Calculations on La3FeAlS7 (11-20) [P6_3, #173] (terminated by La over La) with r²SCAN yield a moment within spheres of topmost atoms (Fe) of 3.27 μB.
Calculations on inverse trirutile Cr2WO6 (110) (terminated by 3 O over Cr4W2O6) with r2SCAN+U yield a moment within spheres of topmost atoms (Cr) of 2.27 μB.
With r²SCAN, we obtain for β-Gd2B4O9 (10-1) (terminated by BO over O) a moment within spheres of topmost atoms (Gd) of 6.83 μB.
Calculations on CePdIn4 (001) [Cmcm, #63] (terminated by half a layer of In over In and CePdIn) with r²SCAN yield a moment within spheres of topmost atoms (Ce) of 1.09 μB.